Computed values

4H-carborundum (#186), Li atom occupying a Si lattice site, 1×10²⁰ cm⁻³ neutral defects on silicon k sites in 4H, 3 unpaired spins each | PBEsol (partly with r2SCAN force constants) + T-matrix and Boltzmann transport (remark: the same calculation in r2SCAN missed its lab check; leaves out scattering by the defect's spin or reorientation; the change in the bonds probably reaches beyond the atoms calculated; from a small supercell, whose images affect the defect strongly) | average defect scattering rate of 2 THz phonons from the force-constant difference alone: 0.79 ns⁻¹ | average defect scattering rate of 3 THz phonons from the force-constant difference alone: 5.2 ns⁻¹ | average defect scattering rate of 4 THz phonons from the force-constant difference alone: 90 ns⁻¹ | average defect scattering rate of 6 THz phonons from the force-constant difference alone: 78 ns⁻¹ | average defect scattering rate of 8 THz phonons from the force-constant difference alone: 150 ns⁻¹ | average defect scattering rate of 12 THz phonons from the force-constant difference alone: 140 ns⁻¹
diamond (carbon), substitutional Sb | r²SCAN | Sb–C nearest-neighbour bond length for charge +1: 1.87 Å | Sb displacement from the ideal lattice site, charge state +1: 0.01 Å | Sb–C nearest-neighbour bond length for charge 0: 1.87 Å | Sb displacement from the ideal lattice site, charge state 0: 0.01 Å
diamond cubic elemental silicon (#227), Al interstitial, charge +2, spin 1/2, about Td symmetry, nucleus: Al with 10 Si at 2.48 to 2.77 Å, part of the defect and with the most spin | DD-PBE0 on HSE06 geometries | ²⁷Al CQ: 0.00 MHz | Voronoi spin population of the atom: 0.207 electrons
gaseous IrCl(CO), name: carbonylchloroiridium | ωB97M-V without VV10//ωB97X-D3(BJ) | permanent dipole moment (PDM): 2.70 D
InN (P63mc), Mg on In's site at the I2 stacking fault on (0001), charge -1 | r²SCAN | Q_Bader(Mg), site nearest the fault plane: 1.70 e | nearest-neighbor distance of Mg on the site nearest the fault plane: 2.108 Å | magnesium Bader net charge away from the fault (bulk-like site): 1.70 e | Mg nearest-neighbour distance far from the fault plane: 2.107 Å
TMS-functionalized α-cristobalite SiO2(101) with 2.4 O-TMS and 2.4 OH per nm², F atom (in C4F6; bonded to C; F-C 1.31 Å; one of 3 alike) of reacted hexafluorobutadiene (turned into C5H3F6 (with CH3 from the slab, on Si)), areal coverage of 0.61 per square nanometer | r2SCAN ΔSCF on r2SCAN+rVV10 geometries (remark: not checked against measurements; one of several forms of this termination; other products may be lower) | F 1s binding energy shift vs. C-bonded F in gaseous C4F6 (F–C bond length 1.31 Å): -1.69 eV | initial-state part of the F 1s shift (relative to F bonded to C in gaseous C4F6, 1.31 Å from its heavy neighbour): -0.87 eV | final-state (screening) part of the F 1s shift (relative to F bonded to C in gaseous C4F6, 1.31 Å from its heavy neighbour): -0.82 eV
clean (0001) surface of cobalt, reaction C6H6N* + H2 → aniline + H* at a full inhibitor layer of aniline (bound by aniline → C6H6N* + ½ H2; 2.0 per nm²), 1.47 nm² supercell, gas pressure 10 Pa | transition-state theory on rev-vdW-DF2//r2SCAN+rVV10 (remark: r2SCAN+rVV10 missed its lab check on layers' densities and losses) | lg(k_rev/s⁻¹), T = 250 °C: 3.7 | kB T² d ln k_des/dT for the gaseous product at 250 °C: 1.30 eV | log10 k in s⁻¹ for the product desorption step at 250 °C: 6.0 | decadic logarithm of the reaction probability per incident molecule at 250 °C: -6.2
the aqueous cleavage of the In-N bond of In(OH)2(H2O)-NH2 (a cluster model of InN) by water, 3 further explicit waters, in pure water, hydrolysis | ωB97M-V/SMD//B3LYP-D4 (remark: this method missed its lab check; includes the metal's uptake of water; the metal may hold too few waters) | reactant complex (RC) electronic energy relative to infinitely separated reactants: -67.5 kJ mol⁻¹ | Eel(TS) − ΣE_el(isolated reactants) for In–N cleavage: -13.6 kJ mol⁻¹ | electronic energy change from the isolated reactants to the product complex: -41.4 kJ mol⁻¹
reaction Rh(Me-amd)* → Rh* + Me-amd* on Al/Rh-terminated RhAl(110), Me-amd: N,N'-dimethylacetamidinate | harmonic transition-state theory on optB88-vdW//rev-vdW-DF2 (remark: the same calculation in rev-vdW-DF2 missed its lab check on barriers) | log10(kf/s⁻¹) at 200 °C: 12.1 | log10(kf/s⁻¹) at 300 °C: 12.2 | log10(kf/s⁻¹) at 400 °C: 12.3 | log10 of the reverse rate constant in s⁻¹ at 300 °C, per site at unit coverages: 10.8
a-SiO2 (1 OH per 6 Si, Si36O75H6 supercell), reaction Si-OH + HF → Si-F + H2O of one molecule with one Si-OH bond, at one 1.62 Å bond picked for a low transition state, with the attacked Si bonded to 4 O, and the leaving O to 1 H and 1 Si at an angle of 122° to the bond, at the transition state | r2SCAN+rVV10 (remark: the glass is a bond-switching model; the highest of 2 saddles) | ν_imag (rest of the glass frozen): 224 cm⁻¹ | leaving-group distance d(Si–O_lg) at the attacked Si: 1.74 Å | distance between the attacked Si and the F of the molecule: 2.16 Å | separation of the migrating hydrogen from the molecule-derived fluorine: 1.51 Å | d(O_leaving–H_transferred): 1.01 Å
C–Tc pair (neutral atoms, isolated), zero of energy at infinitely separated atoms, lowest electronic state obtained | scalar-relativistic ωB97M-V (remark: not checked against measurements) | interaction energy at a separation of 0.15 Å: 8533.3 eV | interaction energy at a separation of 0.2 Å: 5020.6 eV | interaction energy at a separation of 0.25 Å: 3216.3 eV | interaction energy at a separation of 0.3 Å: 2119.8 eV | interaction energy at a separation of 0.35 Å: 1440.2 eV | interaction energy at a separation of 0.4 Å: 1009.8 eV
Si0.5Ge0.5(100)-(2×1):F (one F per dimer atom), etch step (*Ge)(*GeF)(*Si)SiF + HF(g) → (*GeF)(*Si)SiF2 + *GeH (HF breaking the Si-Ge back bond), central Si, starting bonds to F/Si/Ge/Ge = 1.59/2.35/2.39/2.47 Å, dissociation of the 2.39 Å bond, 1.22 nm² per cell | rev-vdW-DF2//r2SCAN+rVV10 (remark: r2SCAN+rVV10 missed its lab check on barriers; one random arrangement of the alloy) | ΔE‡ relative to the adsorbed reactants: 1.48 eV | energy of the transition state with respect to the infinitely separated reactants: 0.99 eV | reverse barrier height: 1.47 eV
gas-phase ion-pair formation e⁻ + ZnMe(SMe) → ZnMe⁺ + SMe⁻ + e⁻ | r2SCAN-D4//ωB97X-D3(BJ) (remark: not checked against measurements) | thermodynamic threshold energy at 0 K: 9.04 eV
antipolar orthorhombic (Pbca) ZrO2 doped with 18.8 cat.% Nd, charge-compensated by oxygen vacancies on 4.69% of the O sites, fully relaxed, single Zr26Nd6O61 SQS | PBEsol (remark: not checked against measurements) | shortest pseudocubic lattice parameter: 5.149 Å | intermediate axis length of the pseudocubic unit cell: 5.169 Å | largest pseudocubic lattice parameter: 5.259 Å
P–Hg pair (neutral atoms, isolated), lowest electronic state found, interaction energy divided by the bare nuclear Coulomb repulsion | scalar-relativistic r2SCAN (remark: not checked against measurements) | screening function at r = 0.6 Å: 0.0336 | screening function at r = 0.7 Å: 0.0235 | screening function at r = 0.8 Å: 0.0165 | screening function at r = 0.9 Å: 0.0115 | screening function at r = 1 Å: 0.00796 | screening function at r = 1.1 Å: 0.00556
hydroxylated monoclinic ZrO2(-111), with 4.5 bridging OH per nm², MoOCl4 adsorbed, 1.33 nm² cell | r2SCAN+rVV10 (remark: includes a rearrangement of the surface) | change in surface dipole moment per simulation cell upon adsorption (positive when its positive end faces outward): -0.84 e Å | ZPVE contribution to the adsorption energy: 0.04 eV | adsorption entropy from harmonic vibrational frequencies at 250 °C and 1 bar: -199 J/(mol K)
clean AlN(10-10), band of the bend of NH bonded to Al and N (one mode per cell) at the reacting site after the step N2H4(g) → N2H3* + H* (at two bonded surface atoms (bare Al and bare N)), slab model with a cell area of 1.2 nm² | rev-vdW-DF2 (remark: the product may have lower forms) | vibrational frequency in the harmonic approximation: 1385 cm⁻¹
diffusion of C toward the bulk at the Al/Ni-terminated NiAl(110) surface, C coverage 1.4 × 10¹⁴ cm⁻², on-surface → subsurface (to 2.15 Å depth), lowest-energy site for each | RPBE on rescaled rev-vdW-DF2 geometries (remark: not checked against measurements) | overall electronic energy barrier (w/o ZPVE): 0.97 eV
Ge DB backed by three Ge atoms near the Ge(001)/GeO2 interface, 1.5 Å into the Ge from interface 2, total charge +1, reaction: Ge-H + H in a bond of the channel → bare Ge + H2 | HSE06 (remark: one path at one site in one model; the reactants have a lower arrangement; not checked against measurements) | energy barrier from the initial state to the transition state: 0.79 eV | energy of reaction (final minus initial state): 0.07 eV
gas-phase reaction SnF4(NMe3) → SnF4 + NMe3 | ωB97M-V//PBE0-D3(BJ) (remark: not checked against measurements) | bond-breaking enthalpy at 298 K: 141.3 kJ mol⁻¹ | Gibbs free energy of reaction at 298 K and 1 bar: 91 kJ mol⁻¹ | Gibbs free energy of reaction at 500 K and 1 bar: 56 kJ mol⁻¹ | Gibbs free energy of reaction at 700 K and 1 bar: 21 kJ mol⁻¹
MgCp2 adsorbed on fluorinated monoclinic HfO2(-111), with 18.3 F per nm², molecular adsorption, coverage 0.76 nm⁻² | r2SCAN+rVV10 (remark: partly dissociated, with a bond stretched by over 18%; the surface is metastable, as it has a lower form; a bond of the surface opens) | shortest C_ads–Hf_surf bond distance: 2.30 Å | shortest Mg_ads–F_surf bond distance: 1.92 Å | largest-magnitude change in Mg-C bond length on adsorption (signed): 1.722 Å | largest C-C bond length change, adsorbed minus free molecule: 0.070 Å | largest-magnitude change in C-H bond length on adsorption (signed): 0.015 Å
adsorbed SiCl2I on the Ni-terminated (100) surface of δ-Ni2Si (axis convention b < a < c) | r2SCAN+rVV10//rev-vdW-DF2 (remark: the same calculation in rev-vdW-DF2 missed its lab check; a bond is so stretched that an adsorbate may be little more than its pieces; some starts fell apart, so it may be short-lived) | E_f (vs. HCl(g), SiH4(g), HI(g), H2(g)): -4.77 eV
(2×2)-O_hcp/Ru(0001) at θ_O = 0.25, Mo atom (bonded to 6 F, and to O of the surface) of intact adsorbed MoF6, areal coverage of 0.99 per square nanometer | r2SCAN+rVV10 (remark: partly dissociated, with a bond stretched by over 18%) | shortest Mo-F bond distance: 1.83 Å | longest Mo-F bond distance: 2.18 Å | adsorbate–surface Mo–O bond length: 2.12 Å | z − z(top heavy atom of the adsorbate-free surface): 1.5 Å
the reaction W(CH3C(CH2)(CH3)N)((CH3)3CN)* → W((CH3)3CN)* + CH3C(CH2)(CH3)N* on W(110) | r2SCAN+rVV10//rev-vdW-DF2 (remark: this method puts whole depositions too far uphill; a ligand is bound by another atom than usual; a bond is so stretched that an adsorbate may be little more than its pieces) | surface reaction energy ΔE, each adsorbate in its own cell: -0.23 eV
Nb5Te4 (#87), after r2SCAN structural relaxation | PBEsol + Boltzmann transport with a constant mean free path (remark: not checked against measurements) | relative resistivity change in a transverse magnetic field (orbital effect, averaged over three axes, B times mean free path of 100 T nm): 2.2 % | relative resistivity change in a transverse magnetic field (orbital effect, averaged over three axes, B times mean free path of 1000 T nm): 62 % | ordinary (orbital) longitudinal magnetoresistance averaged over three axes at a field–mean-free-path product of 100 T nm: 1.1 % | ordinary (orbital) longitudinal magnetoresistance averaged over three axes at a field–mean-free-path product of 1000 T nm: 25 %
Al self-diffusion along the Σ11 (332)[1-10] symmetric tilt grain boundary in fcc Al | r²SCAN (remark: this method missed its lab check) | formation energy of an Al vacancy, E_f^vac: 0.52 eV | Al self-interstitial atom formation energy: 0.60 eV
aqueous [Co(NH2OH)(OH)(H2O)4]⁺, octahedral, quartet, ligand bound by 1 amine N, protonated at O on N; ligand, in any protonation state: hydroxylamine | B3LYP-D4/C-PCM with 12 explicit outer waters | average distance from cobalt to the coordinated amino nitrogen: 2.182 Å | average Co–O distance to the hydroxo ligands: 2.057 Å | mean Co–O(H2O) bond length: 2.170 Å | number of hydrogen bonds donated to outer-sphere water molecules: 9 | nHB accepted from outer-shell waters: 5
the reaction AlH(CH3)2Cl* + ScCl2* → AlH(CH3)Cl* + Sc(CH3)Cl2* on Al/Sc-terminated Al3Sc(111) | rev-vdW-DF2 (remark: this method puts whole depositions too far uphill) | surface reaction energy ΔE, each adsorbate in its own cell: -0.04 eV
second intermediate in the aqueous cleavage of the W-O bond of WO2(OH)-OWO2OH (a cluster model of WO3) by HO2⁻ (keeping its O-O bond), 3 further explicit waters, etchant at 1 mol/L, a path on which the metal first binds the new group; at this point: with the bond whole and a new group other than water on the metal | B3LYP-D4/C-PCM | W–O distance to the leaving group: 1.978 Å
TaHF3⁺ formation from gas-phase TaHF4 (e⁻ + TaHF4 → TaHF3⁺ + F + 2e⁻) | B2GP-PLYP-D3(BJ)//ωB97X-D3(BJ) (remark: not checked against measurements) | thermodynamic threshold energy at 0 K: 13.70 eV
indium gallium zinc oxide (#10), Zn-site vacancy, Ga and Zn ordered in rows, charge -1, spin 1/2, about Cs symmetry, nucleus: O with 1 Zn at 2.02 Å and 3 In at 2.15 to 2.19 Å, 2.71 Å from the atom with the most spin | r2SCAN on HSE06 geometries (remark: this charge is never the stable one) | Voronoi spin population of the atom: 0.064 electrons
Sn-doped rutile TiO2 (7 Sn replacing Ti in 8 formula units), one quasi-random cell, stress-free, space group Immm | r2SCAN+rVV10 (remark: not checked against measurements) | O weight at the valence band maximum (VBM): 1 | Sn contribution to the conduction band minimum: 0.51 | O contribution to the conduction band minimum: 0.46